{"formula": "CH3NCCH2 on η2-CuAl(001) with mixed Al/Cu termination (cell axes ordered b < c < a)", "xc": "rev-vdW-DF2", "ZPE change on adsorption [eV]": 0.08, "sum of net atomic Bader charges over the adsorbate [e]": -1.58, "work-function difference between the surface with and without the adsorbate, one adsorbate per 1.23 nm² [eV]": -0.18, "highest unscaled harmonic adsorbate frequency ω_max [cm⁻¹]": 3045}
{"formula": "SiHF3 adsorbate on the Si termination of HfSi(210) (axis convention b < c < a)", "xc": "rev-vdW-DF2", "remark": "some starts fell apart, so it may be short-lived", "ZPE change on adsorption [eV]": -0.01, "sum of net atomic Bader charges over the adsorbate [e]": -0.82, "work-function difference between the surface with and without the adsorbate, one adsorbate per 1.07 nm² [eV]": 0.66, "highest unscaled harmonic adsorbate frequency ω_max [cm⁻¹]": 1484}
{"formula": "Cl atom adsorbed on the Al-terminated NiAl(100) surface", "xc": "rev-vdW-DF2", "ZPE change on adsorption [eV]": 0.03, "sum of net atomic Bader charges over the adsorbate [e]": -0.88, "work-function difference between the surface with and without the adsorbate, one adsorbate per 1.0 nm² [eV]": 0.06, "highest unscaled harmonic adsorbate frequency ω_max [cm⁻¹]": 231}
{"formula": "AlCl3 adsorbed on Al-terminated D023-ZrAl3(110)", "xc": "rev-vdW-DF2", "ZPE change on adsorption [eV]": 0.01, "sum of net atomic Bader charges over the adsorbate [e]": -1.22, "work-function difference between the surface with and without the adsorbate, one adsorbate per 1.47 nm² [eV]": 0.53, "highest unscaled harmonic adsorbate frequency ω_max [cm⁻¹]": 451}